PBEsol ΔSCF on r2SCAN+rVV10 geometries gives a C atom (bonded to 3 H and Si, and to Hf of the surface) of intact adsorbed SiMe4 on pristine monoclinic HfO$_{2}$(001) (coverage 0.95 per nm²) (remark: its lab check passed, but had no case like this; the surface is metastable, as it has a lower form) a BE(C 1s) relative to E$_{vac}$ of the surface prior to adsorption (single-line experimental calibration) of 289.59 eV.